DFT results

Ir-on-Ir(211) thermal ALD recipe (pulse 1: Ir(MeCp)(1,5-cyclooctadiene), pulse 2: O2, pulse 3: H2), doses: 10 Pa for 2 s then 100 Pa for 10 s then 100 Pa for 10 s, with 5 s purges, cod: 1,5-cyclooctadiene by a mean-field microkinetic model on r²SCAN+rVV10//rev-vdW-DF2 (worse than guessing on published processes) (remark: this model missed its lab check; every site acts as a step edge in the model; the precursor already loosens a ligand as it lands; the model has no sink for the precursor's carbon, so any that stays limits growth; near this end, the cycles swing, perhaps falsely, and their mean is taken) => bottom of the ALD process temperature window, scan of 50–400 °C 200 °C
thermal ALD cycle Rh(CH2CHCH2)3 / purge / HCOOH / purge for Rh on Rh(211), doses: 10 Pa for 2 s then 100 Pa for 10 s, with 5 s purges by a mean-field microkinetic model on rev-vdW-DF2 (worse than guessing on published processes) (remark: this model missed its lab check; every site acts as a step edge in the model; the precursor already loosens a ligand as it lands; the model has no sink for the precursor's carbon, so any that stays limits growth; rests on which adsorbates are assumed to crowd each other; the precursor may go on decomposing, so the real window may end far lower; the film may be impure) => bottom of the ALD process temperature window, scan of 50–400 °C 350 °C